DFT results

Within r2SCAN molecular dynamics, the recoil ejection of F from the surface of hydroxylated monoclinic HfO2(001), with 7.6 bridging OH per nm², then modified (added HF: 0.9 per nm²) (kick along the outward normal to the F atom, which has 1 F-Hf bond to the surface and lies 0.08 Å below the highest atom, 1.06 nm² cell at 0 K, one trajectory after a recoil of 8.409 eV) (remark: the fragment may still share charge with the slab where its flight was stopped) is found to have an atomic-sphere-projected spin magnetic moment of the fluorine at 5.95 fs into the trajectory of 0.00 μB, an atomic-sphere-projected spin magnetic moment of the fluorine at 12.42 fs into the trajectory of 0.00 μB, an atomic-sphere-projected spin magnetic moment of the fluorine at 18.31 fs into the trajectory of 0.00 μB, an atomic-sphere-projected spin magnetic moment of the fluorine at 25.99 fs into the trajectory of 0.00 μB, an atomic-sphere-projected spin magnetic moment of the fluorine at 34.31 fs into the trajectory of 0.00 μB and an atomic-sphere-projected spin magnetic moment of the fluorine at 41.67 fs into the trajectory of 0.00 μB.
O₃ on the clean SrO-terminated tetragonal SrTiO₃(001) surface (coverage 0.83 per nm², reacted: split into O (on O and Sr) and O2 (on Sr), 1 O-O bond opened) was studied in ωB97M-V//r2SCAN+rVV10 (remark: the real surface's reconstruction is left out; other products may be lower), where its energy of reactive adsorption from the gas phase, negative for exothermic adsorption equals -1.74 eV.
Within r2SCAN+rVV10, zinc blende AlN with Li on 2.08% of the cation sites and Ti on 4.17% of the cation sites (stress-free, one quasi-random Al45Ti2LiN48 cell) (remark: not checked against measurements) is found to have a relative energy (wurtzite phase = 0) of 59.1 meV per formula unit.
Within r2SCAN+rVV10, the band of the antisymmetric deformation of CH3 bonded to C (8 modes per cell) at the reacting site after the step SiH3(NiPr2) → SiH3* + NiPr2* on clean (0001) surface of ruthenium (1.0 nm² cell) (remark: such values missed their lab check in r2SCAN+rVV10; the product may have lower forms) is found to have an intensity-weighted centroid of the harmonic frequencies of 1460 1/cm and a harmonic wavenumber after deuteration (H → D) of 1058 1/cm.
Within r2SCAN, wurtzite ZnS with Cd on 50% of the cation sites (stress-free, one quasi-random Zn24Cd24S48 cell, single domain) (remark: not checked against measurements) is found to have an elastic stiffness constant C11 of 101 GPa, an elastic stiffness constant C12 of 55 GPa, an elastic stiffness constant C13 of 45 GPa, an elastic stiffness constant C33 of 116 GPa and an elastic stiffness constant C44 of 21 GPa.
Within r2SCAN-D4/SMD//B3LYP-D4 with no outer waters, the aqueous conversion of [RuO2(C4H4O6)(H2O)] (trigonal bipyramidal, triplet, ligand bound by 1 alcohol O and 1 carboxyl O, protonated at alcohol O and carboxyl O) to [RuO(C4H4O6)(OH)2] (square pyramidal, singlet, ligand bound by 2 alcohol O, protonated at carboxyl O ×2) (balanced by liquid water; ligand, in any protonation state: L-tartrate) (remark: not checked against measurements) is found to have a standard Gibbs energy change at 25 °C of -19.9 kJ/mol.
Within PBEsol ΔSCF on r2SCAN+rVV10 geometries, a W atom (in Cl4W; bonded to 4 Cl, and to 3 Rh of the surface) of the adsorbed product of the step WCl5 → WCl4* + Cl* on clean (111) surface of rhodium (coverage 1.01 per nm²) (remark: its lab check passed, but had no case like this; its calibration, in a metal, may not carry over; the product may have lower forms; less sure for a transition metal in a compound) is found to have a binding energy of the W 4f7/2 photoemission line (zero at the Fermi level, calibrated using one measured line) of 32.44 eV.
Within r2SCAN on HSE06 geometries, an Al monovacancy paired with a Zr-on-Al substitution in 2H-AlN (charge +1, spin 3/2, about Cs symmetry, nucleus: N with 3 Al at 1.89 to 1.94 Å and 1 Zr at 2.93 Å, 3.55 Å from the atom with the most spin) (remark: the ground state is unsure) is found to have a ¹⁴N quadrupole coupling constant e²qQ/h of 4.91 MHz and a spin-up minus spin-down electron count in the atom's Voronoi cell of 0.773 electrons.
Within r2SCAN on HSE06 geometries, F on O's site next to Zn on Al's site in alpha-Al2O3 (R-3c) (charge -1, spin 1/2, about C1 symmetry) (remark: this charge is never the stable one) is found to have a total net spin on aluminum atoms of 0.26 electrons, a total net spin on fluorine atoms of 0.15 electrons, a total net spin on oxygen atoms of 0.36 electrons and a total net spin on zinc atoms of 0.23 electrons.
CCC on the (001) face of Al/Cu-terminated η2-CuAl in the b < c < a setting was studied in rev-vdW-DF2 (remark: this method missed its lab check), where its E_form using CH₄ gas and H₂ gas as references equals 6.53 eV.
An ordered monolayer of the alcohol C8H18O (R-OH → RO* + H*, R = octyl, H* on a surface anion) on bare anatase TiO2(101) (3.45 molecules per nm², 2 per cell) was studied in BEEF-vdW on rev-vdW-DF2 geometries (remark: this kind of calculation missed its lab check; such changes were mostly too negative; protons moved, so the layer isn't quite the equation's product), where its Φ_coated − Φ_uncoated (step in E_vac at zero band bending) equals -1.81 eV.
An In atom (bonded to 5 O; 3.86 Å from the defect) at an O vacancy holding two H (charge 0; as two H on metals; the missing O was bonded to 2 Ga and 1 Zn; nearest metals Ga at 1.6 Å, Ga at 2.1 Å, Zn at 2.1 Å, Ga at 3.2 Å and In at 3.5 Å) in amorphous phase of In-Ga-Zn-O with 10:1:1 cation stoichiometry was studied in r2SCAN (remark: not checked against measurements; a learned potential made the glass; includes a lasting rearrangement of the glass; with the core hole its sign may differ), where its initial-state ΔBE(In 1s) vs. the In mean in the defect-free film equals 0.08 eV and its initial-state indium 1s core-electron binding energy minus that of the same atom without the defect equals -0.40 eV.
Within HSE06 on r2SCAN geometries, a Ga atom (bonded to 5 O and 1 H; to 4 O without the defect; 1.97 Å from the defect) at an O vacancy with one H 2.1 Å away (charge -1; as H on metal; the missing O was bonded to 3 Ga; the metals nearest to the vacant site are Ga at 1.7 Å, In at 1.7 Å, Ga at 2.7 Å, Ga at 3.3 Å and Ga at 3.4 Å) in non-crystalline In-Ga oxide of metal composition In:Ga = 1:1 (remark: such values missed their lab check; a learned potential made the glass; metals trap two of the electrons, and in HSE06 such forms are almost never as stable as charge +1; includes a lasting rearrangement of the glass) is found to have a C_Q(⁷¹Ga) of 7.6 MHz.
Within ωB97M-V//ωB97X-D3(BJ), the gas-phase conversion of BBr(NH₂)₂ to B(NH₂)₃ via protonolysis by NH₃ with release of HBr (remark: this method missed its lab check on activation energies) is found to have an enthalpy of activation at 298 K (singlet pathway, from separated reactants) of 17.0 kJ/mol.
HfS2 (P-3m1) with P on 1.04% of the S sites (3.1×10²⁰ cm⁻³) (bulk layered crystal, periodic array of neutral dopants, at the undoped r2SCAN+rVV10 lattice, no spin-orbit coupling) was studied in TASK on r2SCAN+rVV10 geometries (remark: not checked against measurements; other states lie between the host-like edges), where its theoretical E_g(doped) − E_g(undoped), taken between host-like band edges equals -0.014 eV.
An As atom (bonded to 1 H at 1.51 Å, 1 As at 2.44 Å, 1 Ga at 2.50 Å and 1 In at 2.71 Å; bonded to the added H; 1.4 Å into the In0.5Ga0.5As from the interface) at a regular As-As bond with added 2 H (charge +2; 1.1 Å into the In0.5Ga0.5As from the interface) in a stack of Al₂O₃ on In₀.₅Ga₀.₅As(001) with As termination was studied in PBEsol ΔSCF on HSE06 geometries (remark: atoms' shifts narrowly missed their lab check; one small model of the interface; the alloy is an ordered stand-in; atoms move off their sites), where its change in the same atom's As 3d binding energy on introducing the defect equals 1.21 eV, its initial-state part of the defect-induced As 3d BE shift (same atom, with vs. without the defect) equals 1.02 eV and its final-state term of ΔE_B(As 3d) relative to the same atom in the defect-free model equals 0.19 eV.
H in an interstitial position paired with a C-on-Si substitution in α-quartz O₂Si (net spin 1 μB at charge 0 and 0 μB at charge -1, in a metastable form at charge 0) was studied in HISS (remark: one charge is never the lowest (negative U); such values missed their lab check), where its E_rel (q = 0, from the q = -1 geometry) equals 2.53 eV, its Huang–Rhys S of the final charge state 0 after a vertical transition at the geometry of charge state -1 equals 20, its energy of the effective phonon mode at charge 0, 1D configuration coordinate for the 0/-1 transition equals 124 meV, its E_rel (q = -1, from the q = 0 geometry) equals 3.24 eV, its Huang–Rhys S of the final charge state -1 after a vertical transition at the geometry of charge state 0 equals 31 and its energy of the effective phonon mode at charge -1, 1D configuration coordinate for the 0/-1 transition equals 103 meV.
the cleavage of the Si–Si bond in the Si cluster model SiH₂(SiH₃)-SiH₃ by HF in water (4 further explicit waters, etchant at 1 mol/L, direct path with no adduct) was studied in LC-ωPBE-D3(BJ)/SMD//B3LYP-D4 (remark: this method missed its lab check; the change with temperature is unreliable), where its log10 k (Eyring, per bond, k in s⁻¹, 80 °C, 1 M etchant) equals -6.4.
The reaction In(CF3COO)3* → In vacancy + In(CF3COO)3(g) at a top In atom (originally bonded to 6 F) on InF₃ (01-12) (1.17 nm² cell) was studied in RPBE//r2SCAN+rVV10 (remark: not checked against measurements; a state may be metastable), where its desorption energy of the volatile etch product equals 0.51 eV.
Within HSE06 on r2SCAN geometries, a Zn atom (bonded to 4 O; 3.56 Å from the defect) at an O vacancy holding two H (charge +2; as one H on metal and a hydroxyl; the missing O was bonded to 4 Zn; nearest metals Zn at 1.8 Å, Zn at 2.1 Å, Zn at 2.7 Å, Zn at 2.9 Å and Ga at 3.5 Å) in amorphous phase of In-Ga-Zn-O with 1:3:6 cation stoichiometry (remark: such values missed their lab check; a learned potential made the glass) is found to have an electric quadrupole interaction constant C_Q(⁶⁷Zn) of 17.4 MHz.
Within HSE06, N on O's site next to a vacancy of In in bixbyite In2O3 (Ia-3) (charge +1, spin 1/2, on the In site with 6 O at a mean 2.19 Å, about C1 symmetry, nucleus: In with 6 O at 2.11 to 2.39 Å, 3.55 Å from the atom with the most spin) (remark: this charge is never the stable one; the isotropic part lacks core polarization) is found to have a principal ¹¹⁵In hyperfine coupling constant of smallest magnitude of 13.2 MHz, an intermediate-magnitude principal value of the ¹¹⁵In hyperfine tensor of 13.2 MHz and a largest-magnitude principal value of the ¹¹⁵In hyperfine tensor of 17.6 MHz.
The reaction C2H5* + H* → C2H6(g) (recombinative desorption) at two bonded surface atoms (Al-C2H5 and Sb-H) on otherwise unpassivated AlSb(110) surface (1.61 nm² cell) was studied in ωB97M-V//r2SCAN+rVV10 (remark: not checked against measurements), where its ΔE_rxn (separated products) equals -0.01 eV, its ΔE_r to the adsorbed product state, prior to desorption equals -0.35 eV and its desorption energy of the volatile product equals 0.34 eV.
Within r2SCAN, Mn substituted at Ni sites of the NiAl(110)/wurtzite AlN(000-1) coincidence interface, N-terminated on the AlN side (most stable site, one solute atom per 0.93 nm², matched at 8:11 surface cells, rotated by 12.4°, AlN strained by 3.7% and -2.7%) (remark: an idealized interface, with no sites tried inside the AlN) is found to have a d_min(Mn-Ni) at the Mn solute of 2.44 Å, a d_min(Mn-Al) at the Mn solute of 2.58 Å, a Bader charge of solute Mn of 0.43 e, a m_Hirshfeld of the Mn solute of 3.47 μB and a Voronoi cell volume of the Mn solute of 12.1 Å^3.
Within DD-PBE0 on HSE06 geometries, Ir in an interstitial position in beta-N₄Si₃ (No. 176) (charge +1, spin 1, about S6 symmetry, nucleus: Ir with 6 N at 2.46 Å and 6 Si at 2.81 Å, part of the defect and with the most spin) is found to have a spin-up minus spin-down electron count in the atom's Voronoi cell of 1.569 electrons.
Within r2SCAN, a vacancy on the C site near the SiO₂-on-4H-SiC(1-100) interface (1.2 Å into the 4H-SiC from interface 2, at a site bonded to 4 Si) (remark: one site in one model; a metastable level in HSE06; not converged with the cell's size; the same calculation in HSE06 missed its lab check) is found to have an ε(+2/+1) − E_VBM, 4H-SiC of 1.02 eV.
Within HSE06, a V_N–H complex near the Si(001)/Si₃N₄ interface (2.1 Å into the amorphous Si3N4 from interface 1) (remark: one site in one model; the defect moves or rebonds away from this site) is found to have a total spin magnetisation in charge state -1 of 1 μB, a length of the shortest bond formed by the H atom, with Si, charge state -1 of 1.477 Å, a partial charge of the hydrogen atom from intrinsic atomic orbitals, charge state -1 of -0.15 e and a Hirshfeld spin population of the most spin-polarized atom, Si, charge state -1 of 0.52 μB.
A Ge-on-C substitution in CTi (No. 225) was studied in r2SCAN (remark: not checked against measurements), where its solution energy of Ge relative to bulk Ge and diamond equals 3.76 eV.
Gd on Al's site in Ga7AlAs8 (F-43m) (an ordered alloy, with the pure elements as reservoirs) was studied in rev-vdW-DF2 with HSE06 band edges (remark: the guest's 4f shell is frozen; not checked against measurements), where its formation energy with the Fermi level at midgap equals 0.47 eV and its stable charge state q at midgap E_F equals 0.00 e.
An O atom (bonded to 3 In; 2.49 Å from the defect) at an O vacancy (charge +2; the missing O was bonded to 4 In; nearest metals In at 2.3 Å, In at 2.5 Å, In at 2.6 Å, Zn at 3.2 Å and In at 3.4 Å) in amorphous phase of In-Ga-Zn-O with 4:2:3 cation stoichiometry was studied in LAK on r2SCAN geometries (remark: such values missed their lab check; a learned potential made the glass), where its nuclear quadrupole coupling constant C_Q of ¹⁷O equals 3.81 MHz.
the gas-phase protolysis Si(CH3)(N(CH3)2)(NH2)2 + NH3 → Si(N(CH3)2)(NH2)3 + CH4 was studied in ωB97X-D3(BJ), where its entropy of activation at 298 K and 1 bar (singlet pathway, from separated reactants) equals -166.4 J/(mol K) and its ZPVE term in the enthalpy barrier for the singlet channel with respect to infinitely separated reactants equals -0.5 kJ/mol.
Ti in an interstitial position in CN₄Si₂ (No. 41) was studied in HSE06 (remark: a lower state may be missing; a charge may not be stable; the carriers may be the host's own; this method missed its lab check), where its lowest thermodynamically stable charge state equals -3 e.
Within r2SCAN+rVV10, a Ta-on-Mg substitution in ordered Mg₀.₇₅Cd₀.₂₅Te (No. 215) (an ordered alloy) (remark: the spin is unsure) is found to have a number of unpaired electrons per defect of charge +3 of 0.0, a number of unpaired electrons per defect of charge +2 of 1, a number of unpaired electrons per defect of charge +1 of 2, a number of unpaired electrons per defect of charge 0 of 3, a number of unpaired electrons per defect of charge -1 of 2 and a local magnetic moment on the Ta atom in charge state +2, within its PAW sphere of 0.71 μB.